Computed values

compound; space group; case; method; remark; result
SbTeI; C2/m; at T = 300 K; r²SCAN+rVV10; -; "phonon frequency below which 50% of the heat is carried for a grain size of 100 nm 36 1/cm; phonon frequency below which 90% of the heat is carried for a grain size of 100 nm 125 1/cm"
Pt-Al compound Pt2Al3; P-3m1; -; PBEsol + spin-orbit coupling; -; electrical resistivity at 300 K 7.0 micro-ohm cm
HfTe3 (hafnium telluride); P2_1/m; -; r²SCAN+rVV10; without LO-TO splitting; highest-frequency Γ mode without LO–TO splitting 181 1/cm
scheelite-type ZrSiO4; -; n-type conduction; HSE06 + spin-orbit coupling; The electrons are so heavy that they may hop rather than move in bands, which the calculation assumes; "900 K Seebeck coefficient when doped to 1e+18 carriers per cubic centimeter -881 μV/K; 900 K Seebeck coefficient when doped to 1e+19 carriers per cubic centimeter -682 μV/K; 900 K Seebeck coefficient when doped to 1e+20 carriers per cubic centimeter -484 μV/K; 900 K Seebeck coefficient when doped to 1e+21 carriers per cubic centimeter -285 μV/K"